Simulation summary

Task: estimate the HSE06 on r2SCAN geometries result for an O atom (bonded to 2 In and 1 Zn at 1.85 to 2.08 Å) in am-InGaZnO4 (sample 4, generated by quenching, no defect introduced) (remark: such values missed their lab check; a learned potential made the glass).
Answer: oxygen-17 quadrupolar coupling C_Q 4.84 MHz